compound  space group  method  result  measured
LuV₂O₆  P1̄, #2  HSE06, on the structure from r2SCAN+U  electronic part of the relative permittivity (εel) 4.88  -
Zn₃TeS₂  Cc, #9  r2SCANh  electronic part of the relative permittivity (εel) 6.01; frequency of the lowest-lying optic mode at the zone centre 59 cm⁻¹; highest Γ-point phonon frequency including LO–TO splitting 335 cm⁻¹  -
Li₄V₇O₁₂  C2/m, #12  HSE06, on the structure from r2SCAN+U  electronic part of the relative permittivity (εel) 4.83  -
NaAgGa₂O₄  I4̄, #82  r2SCANh  electronic part of the relative permittivity (εel) 3.42; frequency of the lowest-lying optic mode at the zone centre 73 cm⁻¹; highest Γ-point phonon frequency including LO–TO splitting 759 cm⁻¹  -
BaMn₂O₄  P2₁/m, #11  HSE06, on the structure from r2SCAN+U  electronic part of the relative permittivity (εel) 4.18  -
Mg₂HgZn₂Se₅  I4̄m2, #119  r2SCANh  electronic part of the relative permittivity (εel) 5.74; frequency of the lowest-lying optic mode at the zone centre 28 cm⁻¹; highest Γ-point phonon frequency including LO–TO splitting 347 cm⁻¹  -
Li₄Fe₂Si₃O₁₀  C2/c, #15  HSE06, on the structure from r2SCAN+U  electronic part of the relative permittivity (εel) 2.78  -
MgCdGa₄S₈  P4̄, #81  r2SCANh  electronic part of the relative permittivity (εel) 4.91; frequency of the lowest-lying optic mode at the zone centre 69 cm⁻¹; highest Γ-point phonon frequency including LO–TO splitting 405 cm⁻¹  -
CuHgMn2O6  C2/m  HSE06, on the structure from r2SCAN+U  electronic part of the relative permittivity (εel) 4.87  -
NdAl₃(BO₃)₄  R32, #155  r2SCANh  electronic part of the relative permittivity (εel) 3.05; frequency of the lowest-lying optic mode at the zone centre 50 cm⁻¹; highest Γ-point phonon frequency including LO–TO splitting 1491 cm⁻¹  -
Ca4Ta2O9  P21/c  DFT-HSE06  electronic part of the relative permittivity (εel) 3.76; frequency of the lowest-lying optic mode at the zone centre 66 cm⁻¹; highest Γ-point phonon frequency including LO–TO splitting 829 cm⁻¹  -
Sr₃GeO₅  P4/ncc, #130  r2SCAN0  electronic part of the relative permittivity (εel) 3.06; frequency of the lowest-lying optic mode at the zone centre 48 cm⁻¹; highest Γ-point phonon frequency including LO–TO splitting 840 cm⁻¹  -
LuMoO₄  P2/c, #13  HSE06, on the structure from r2SCAN  electronic part of the relative permittivity (εel) 4.81  -
Be₂Si₂AsP₃  C2, #5  r2SCANh  electronic part of the relative permittivity (εel) 8.53; frequency of the lowest-lying optic mode at the zone centre 171 cm⁻¹; highest Γ-point phonon frequency including LO–TO splitting 613 cm⁻¹  -
CuZn₃InS₅  C222₁, #20  r2SCANh  electronic part of the relative permittivity (εel) 5.79; frequency of the lowest-lying optic mode at the zone centre 60 cm⁻¹; highest Γ-point phonon frequency including LO–TO splitting 359 cm⁻¹  -
α-Bi₂Ti₄O₁₁  -  r2SCANh  electronic part of the relative permittivity (εel) 5.61; frequency of the lowest-lying optic mode at the zone centre 48 cm⁻¹; highest Γ-point phonon frequency including LO–TO splitting 977 cm⁻¹  -
Cu₂MgSiTeSe₃  Cm, #8  DFT-r2SCAN  electronic part of the relative permittivity (εel) 7.74; frequency of the lowest-lying optic mode at the zone centre 57 cm⁻¹; highest Γ-point phonon frequency including LO–TO splitting 414 cm⁻¹; Pekar factor 1/ε∞ − 1/ε_0 0.0270  -
KSbS₂  C2/c, #15  DFT-r2SCAN  electronic part of the relative permittivity (εel) 5.31  -
delafossite AgInO₂  R3̄m, #166  r2SCANh  electronic part of the relative permittivity (εel) 4.74; frequency of the lowest-lying optic mode at the zone centre 81 cm⁻¹; highest Γ-point phonon frequency including LO–TO splitting 655 cm⁻¹  -
MgGa₂SnN₄  Pmn2₁, #31  DFT-r2SCAN  electronic part of the relative permittivity (εel) 5.59; frequency of the lowest-lying optic mode at the zone centre 123 cm⁻¹; highest Γ-point phonon frequency including LO–TO splitting 731 cm⁻¹; average frequency ω_avg of the polar lattice vibrations 521 cm⁻¹  -
TiGe₂O₆  C2/c, #15  r2SCANh  electronic part of the relative permittivity (εel) 3.53; frequency of the lowest-lying optic mode at the zone centre 65 cm⁻¹; highest Γ-point phonon frequency including LO–TO splitting 1018 cm⁻¹  -
ZnMnFe4O8  F-43m  HSE06, on the structure from r2SCAN+U  electronic part of the relative permittivity (εel) 5.04  -
La₃Ga₅SnO₁₄  P3, #143  DFT-r2SCAN  electronic part of the relative permittivity (εel) 3.80; frequency of the lowest-lying optic mode at the zone centre 29 cm⁻¹; highest Γ-point phonon frequency including LO–TO splitting 756 cm⁻¹; average frequency ω_avg of the polar lattice vibrations 38 cm⁻¹  -
HfSi2O6  C2/c  DFT-HSE06  electronic part of the relative permittivity (εel) 2.82; frequency of the lowest-lying optic mode at the zone centre 97 cm⁻¹; highest Γ-point phonon frequency including LO–TO splitting 1200 cm⁻¹  -
InTeS  P2₁/c, #14  DFT-r2SCAN  electronic part of the relative permittivity (εel) 11.01  -
cubic BaZrO3  Pm-3m  B3LYP  electronic part of the relative permittivity (εel) 4.21; frequency of the lowest-lying optic mode at the zone centre 98 cm⁻¹; highest Γ-point phonon frequency including LO–TO splitting 677 cm⁻¹  electronic permittivity 4
Ti₃GeO₈  Amm2, #38  DFT-r2SCAN  electronic part of the relative permittivity (εel) 6.07; frequency of the lowest-lying optic mode at the zone centre 106 cm⁻¹; highest Γ-point phonon frequency including LO–TO splitting 837 cm⁻¹; wavenumber of the lowest infrared-active vibration 116 cm⁻¹; Δn(0) 3.22  -
CaSnO3  Pnma  DFT-r2SCAN  electronic part of the relative permittivity (εel) 3.94; lowest optical phonon frequency 103 cm⁻¹; highest Γ-point phonon frequency including LO–TO splitting 726 cm⁻¹  -
NaGaTe2  I4/mcm  r2SCANh  electronic part of the relative permittivity (εel) 7.51; frequency of the lowest-lying optic mode at the zone centre 55 cm⁻¹; highest Γ-point phonon frequency including LO–TO splitting 235 cm⁻¹  -
ScGa(BO₃)₂  R3̄, #148  DFT-r2SCAN  electronic part of the relative permittivity (εel) 3.57; frequency of the lowest-lying optic mode at the zone centre 211 cm⁻¹; highest Γ-point phonon frequency including LO–TO splitting 1399 cm⁻¹  -
BiScO4  I41md  r2SCANh  electronic part of the relative permittivity (εel) 4.97; frequency of the lowest-lying optic mode at the zone centre 85 cm⁻¹; highest Γ-point phonon frequency including LO–TO splitting 705 cm⁻¹  -
CaO  Pm-3m  PBE0  electronic part of the relative permittivity (εel) 3.83; frequency of the lowest-lying optic mode at the zone centre 149 cm⁻¹; highest Γ-point phonon frequency including LO–TO splitting 547 cm⁻¹  CaO (NaCl type, Fm-3m): electronic permittivity 3.28